amorphous SiO2 with a free OH density of 1.4 nm⁻², etch step (*O)3SiF + HCl(g) → (*O)2SiClF + *OH (HCl breaking the Si-O back bond), Si site with initial bond lengths Si-F 1.58 Å and Si-O 1.62, 1.64, 1.66 Å, breaking the 1.66 Å bond, 1.45 nm² cell; HSE06-D3(BJ)//r2SCAN+rVV10 (remark: one patch of a glass that a learned potential made; one site of one small amorphous model; the surface is metastable, as it has a lower form); computed Eg of the thin slab before reaction, surface states included: 6.88 eV; highest occupied orbital energy of the initial slab on the absolute vacuum scale: -8.99 eV; slab LUMO energy vs. vacuum before the reaction step: -2.11 eV; computed transition-state bandgap of the thin slab with surface states: 5.87 eV; computed HOMO–LUMO gap of the thin slab with the reaction products adsorbed, including surface states: 7.14 eV
clean Si(001)-2×1, reaction AsH2C(CH3)3(g) → AsHC(CH3)3* + H* (dissociative adsorption) at facing atoms of two dimer rows (bare Si and bare Si), 2.36 nm² cell; HSE06-D3(BJ)//r2SCAN+rVV10 (remark: a state with two lone dangling bonds may have a lower, spin-polarized form; its k-points omit Γ, so the gap may be too wide); computed HOMO–LUMO gap of the thin slab with adsorbed reaction products (including surface states): 0.94 eV